Calculated properties

| compound | case | functional | remark | smallest pseudocubic lattice constant [angstrom] | length of the middle pseudocubic axis [angstrom] | largest of the three pseudocubic cell lengths [angstrom] |
|---|---|---|---|---|---|---|
| polar o-ZrO2 with 12.5% of the cations replaced by Y and 3.12% of the O sites left vacant as compensation | in-plane lattice fixed to the polar phase's (111) plane at 0% biaxial strain, most stable orientation of this phase, one Zr28Y4O62 special quasirandom structure | DFT-PBEsol | not checked against measurements | 5.095 | 5.147 | 5.265 |
| antipolar Pbca-HfO2 with 12.5% of the host cations replaced by yttrium and 3.12% of the oxygen sites left vacant to compensate | in-plane lattice fixed to the polar phase's (001) plane at 0% biaxial strain, most stable orientation of this phase, one Hf28Y4O62 special quasirandom structure | r2SCAN+rVV10 | not checked against measurements | 5.057 | 5.103 | 5.244 |
| Sr-doped monoclinic HfO2 (P21/c) with 3.12% of cation sites doped, charge-compensating O vacancies on 1.56% of O sites and uncompensated O vacancies on a further 1.56% | zero stress, one Hf31SrO62 special quasirandom structure (SQS) | hybrid DFT (HSE06) | not checked against measurements | 5.132 | 5.187 | 5.303 |
| HfO2:Y,Ti (antipolar Pbca, Y = 12.5% of cations, Ti = 6.25% of cations, compensating V_O = 3.12% of O sites) | zero stress, one Hf26Y4Ti2O62 special quasirandom structure (SQS) | DFT (r2SCAN) | not checked against measurements | 5.044 | 5.110 | 5.242 |
| antipolar Pbca-HfO2 with 6.25% of the host cations replaced by gadolinium and 1.56% of the oxygen sites left vacant to compensate | in-plane lattice fixed to the polar phase's (001) plane at +1% biaxial strain, most stable orientation of this phase, one Hf30Gd2O63 special quasirandom structure | DFT (LDA) | not checked against measurements | 4.950 | 5.046 | 5.251 |
| tetragonal (P42/nmc) ZrO2 with C on 1.56% of the anion sites and compensating vacancies on 1.56% of the O sites | stress-free, Zr32CO62 cell | DFT (LDA) | not checked against measurements | 5.040 | 5.040 | 5.094 |
| polar orthorhombic (Pca21) Hf0.5Zr0.5O2 | in-plane lattice fixed to the polar phase's (101) plane at -2% biaxial strain, most stable orientation of this phase, one Hf16Zr16O64 special quasirandom structure | DFT (r2SCAN) | not checked against measurements | 4.950 | 5.073 | 5.264 |
| antipolar orthorhombic HfO2 (space group Pbca) in which gadolinium substitutes for 12.5% of the cations and fluorine for 6.25% of the anions | zero stress, one Hf28Gd4O60F4 special quasirandom structure (SQS) | DFT (LDA) | not checked against measurements | 5.012 | 5.067 | 5.210 |
| Hf0.5Zr0.5O2 in the tetragonal P42/nmc phase with 6.25% lanthanum and 3.12% tungsten substitution on the cation sublattice | zero stress, one Zr15Hf14La2WO64 special quasirandom structure (SQS) | DFT (r2SCAN) | not checked against measurements | 5.118 | 5.140 | 5.230 |
| monoclinic P21/c HfO2 co-doped with Al (3.12%) and P (3.12%) on the cation sublattice | zero stress, one Hf30AlPO64 special quasirandom structure (SQS) | DFT (LDA) | not checked against measurements | 5.059 | 5.079 | 5.250 |
| polar o-HfO2 with 6.25% of the cations replaced by Y and 1.56% of the O sites left vacant as compensation | in-plane lattice fixed to the polar phase's (001) plane at -1% biaxial strain, most stable orientation of this phase, one Hf30Y2O63 special quasirandom structure | DFT (LDA) | not checked against measurements | 4.943 | 5.062 | 5.142 |
| P21/c monoclinic phase of HfO2 with Be dopants at 3.12% of cation sites and charge-neutralizing O vacancies at 1.56% of sites | in-plane lattice fixed to the polar phase's (111) plane at -2% biaxial strain, most stable orientation of this phase, one Hf31BeO63 special quasirandom structure | r2SCAN+rVV10 | not checked against measurements; the monoclinic phase is strongly distorted | 5.042 | 5.122 | 5.301 |
| antipolar Pbca-Hf0.75Zr0.25O2 with 6.25% of the host cations replaced by magnesium and 3.12% of the oxygen sites left vacant to compensate | zero stress, one Hf23Zr7Mg2O62 special quasirandom structure (SQS) | r2SCAN+rVV10 | not checked against measurements | 5.004 | 5.080 | 5.190 |
| tetragonal (P42/nmc) Hf0.5Zr0.5O2 with Al on 6.25% of the cation sites and F on 3.12% of the anion sites | stress-free, one quasi-random Hf15Zr15Al2O62F2 cell | r2SCAN+rVV10 | not checked against measurements | 5.048 | 5.056 | 5.200 |
| antipolar orthorhombic (Pbca) HfO2 with In on 6.25% of the cation sites and compensating vacancies on 1.56% of the O sites | clamped to the polar phase's (111) plane at 0% biaxial strain, in its own lowest orientation, one quasi-random Hf30In2O63 cell | DFT-PBEsol | not checked against measurements | 5.014 | 5.046 | 5.227 |
| P21/c monoclinic phase of Hf0.5Zr0.5O2 with Pr dopants at 6.25% of cation sites and charge-neutralizing O vacancies at 1.56% of sites | zero stress, one Hf15Zr15Pr2O63 special quasirandom structure (SQS) | DFT (r2SCAN) | not checked against measurements | 5.170 | 5.232 | 5.343 |
| Al,Y-codoped t-HfO2 (P42/nmc) with 3.12% Al and 3.12% Y on the cation sublattice and 1.56% of O sites vacant for charge compensation | zero stress, one Hf30AlYO63 special quasirandom structure (SQS) | r2SCAN+rVV10 | not checked against measurements; the tetragonal cell is distorted, and is tetragonal only on average | 5.064 | 5.074 | 5.179 |
| antipolar orthorhombic Pbca ZrO2 with cation fractions of 3.12% zinc and 3.12% molybdenum | zero stress, one Zr30ZnMoO64 special quasirandom structure (SQS) | DFT (LDA) | not checked against measurements | 4.977 | 5.025 | 5.198 |
| ZrO2 (Pca2₁) doped with Ce at 12.5% of the cation sublattice | in-plane lattice fixed to the polar phase's (111) plane at +2% biaxial strain, most stable orientation of this phase, one Zr28Ce4O64 special quasirandom structure | DFT (LDA) | not checked against measurements | 5.111 | 5.125 | 5.282 |
| HfO2 in the tetragonal P42/nmc phase with 3.12% yttrium and 3.12% phosphorus substitution on the cation sublattice | zero stress, one Hf30YPO64 special quasirandom structure (SQS) | DFT-PBEsol | not checked against measurements | 5.059 | 5.063 | 5.171 |
| antipolar orthorhombic (Pbca) Hf0.5Zr0.5O2 with Al on 12.5% of the cation sites and Mo on 6.25% of the cation sites | stress-free, one quasi-random Hf13Zr13Al4Mo2O64 cell | r2SCAN+rVV10 | not checked against measurements | 4.966 | 5.020 | 5.189 |
| antipolar orthorhombic Pbca Hf0.5Zr0.5O2 with cation fractions of 3.12% barium and 3.12% tungsten | zero stress, one Hf15Zr15BaWO64 special quasirandom structure (SQS) | r2SCAN+rVV10 | not checked against measurements | 5.033 | 5.087 | 5.253 |
| polar o-Hf0.5Zr0.5O2 with 12.5% of the cations replaced by La and 3.12% of the O sites left vacant as compensation | in-plane lattice fixed to the polar phase's (001) plane at +2% biaxial strain, most stable orientation of this phase, one Hf14Zr14La4O62 special quasirandom structure | r2SCAN+rVV10 | not checked against measurements; the best-oriented polar phase is strongly distorted | 5.061 | 5.214 | 5.393 |
| tetragonal (P42/nmc) HfO2 with C on 3.12% of the anion sites and compensating vacancies on 3.12% of the O sites | stress-free, Hf32C2O60 cell | DFT (LDA) | not checked against measurements; the tetragonal cell is distorted, and is tetragonal only on average | 5.023 | 5.036 | 5.081 |
| O-deficient orthorhombic Pca2_1 Hf0.5Zr0.5O2 with uncompensated vacancies on 1.56% of the O sites | in-plane lattice fixed to the polar phase's (001) plane at 0% biaxial strain, most stable orientation of this phase, one Hf16Zr16O63 special quasirandom structure | DFT-PBEsol | not checked against measurements | 5.034 | 5.047 | 5.241 |
| P21/c-phase Hf0.5Zr0.5O2 with an uncompensated oxygen-vacancy concentration of 3.12% of oxygen sites | in-plane lattice fixed to the polar phase's (001) plane at -2% biaxial strain, most stable orientation of this phase, one Hf16Zr16O62 special quasirandom structure | DFT (LDA) | not checked against measurements | 4.898 | 5.091 | 5.281 |
| polar o-HfO2 with 6.25% of the cations replaced by Sr and 3.12% of the O sites left vacant as compensation | in-plane lattice fixed to the polar phase's (111) plane at 0% biaxial strain, most stable orientation of this phase, one Hf30Sr2O62 special quasirandom structure | DFT (r2SCAN) | not checked against measurements | 5.036 | 5.112 | 5.272 |
| polar o-ZrO2 with 6.25% of the cations replaced by Ga and 1.56% of the O sites left vacant as compensation | in-plane lattice fixed to the polar phase's (001) plane at +2% biaxial strain, most stable orientation of this phase, one Zr30Ga2O63 special quasirandom structure | r2SCAN+rVV10 | not checked against measurements | 4.993 | 5.152 | 5.366 |
| antipolar orthorhombic HfO2 (space group Pbca) in which scandium substitutes for 3.12% of the cations and hydrogen for 1.56% of the anions | zero stress, one Hf31ScO63H special quasirandom structure (SQS) | DFT (LDA) | not checked against measurements | 4.948 | 5.002 | 5.172 |
| polar orthorhombic (Pca21) ZrO2 | clamped to the polar phase's (011) plane at +3% biaxial strain, in its own lowest orientation | DFT-PBEsol | not checked against measurements | 5.062 | 5.099 | 5.415 |
| Sc-W co-doped Pbcn Hf0.5Zr0.5O2 (6.25 cat.% Sc, 3.12 cat.% W) | zero stress, one Zr15Hf14Sc2WO64 special quasirandom structure (SQS) | DFT (r2SCAN) | not checked against measurements | 4.933 | 5.223 | 5.730 |
| non-polar orthorhombic (Pbcn) HfO2 with Al on 6.25% of the cation sites and W on 3.12% of the cation sites | stress-free, one quasi-random Hf29Al2WO64 cell | DFT (r2SCAN) | not checked against measurements | 4.871 | 5.183 | 5.701 |